According to transition-state theory on rev-vdW-DF2//r²SCAN+rVV10 (no better than guessing on published processes), the initial uptake of bis(ethylcyclopentadienyl)ruthenium after the inhibitor 3-hexyne (100 Pa; a layer with a one-molecule gap in each cell wherever it stays) on bare Mo(110) vs. methylated a-SiO$_{2}$ as a SiOCH model (2.8 nm⁻² Si-CH$_{3}$, 1.4 nm⁻² OH) (partial pressure of the precursor: 10 Pa) (remark: this method missed its lab check on sticking probabilities; first steps on ideal surfaces, not a film's selectivity; one patch of a glass that a learned potential made; the limits are for a further step that takes 1 s or no time; the slab may have a lower form; this approach missed its lab check on selectivity; uptake on Mo(110) is rough; uptake on SiOCH may be too high) has a lower limit of log_10[R$_{uptake}$(Mo(110))/R$_{uptake}$(SiOCH)] at 150 °C of 15.0 and an upper bound on log10 of the uptake-rate ratio, Mo(110) to SiOCH, at 150 °C of 17.9.